DFT results

Compound, Symmetry, Case, Theory, Remark, Lattice thermal conductivity κL at 300 K including only the force-constant perturbation of the defect [W/(m·K)]
3C-SiC, F-43m, "Mo on C's site, charge +2, Mo relaxed off the site, no free-carrier scattering, 1e20 defects/cm³", PBEsol (partly with r²SCAN force constants) + T-matrix and Boltzmann transport, "the same calculation in r2SCAN missed its lab check on dopants that give free carriers; the defect's scattering is probably a little low; may not be converged in the phonon mesh; from a small supercell, whose images affect the defect strongly", 192